Calculated properties

Within RPA, on RPBE's structures, Ga6Ni4Nd(0001) surface (P-6m2, no. 187) is found to have a RPA adsorption energy of CO of -1.50 eV.

Within RPA, on RPBE's structures, Cd2Ag4Sm(110) surface (I4/mmm, no. 139) is found to have a RPA adsorption energy of CO of -0.57 eV.

Within RPA, on RPBE's structures, the (001) surface of CaNiGe (P4/nmm) is found to have a RPA adsorption energy of CO of -0.40 eV.

Within RPA, on RPBE's structures, the (111) surface of Ti2Zn2Al (Cmmm) is found to have a RPA adsorption energy of CO of -1.62 eV.

The (101) surface of MgRh2Ir (Imm2) was studied in RPA, on RPBE's structures, where its RPA adsorption energy of CO equals -1.67 eV.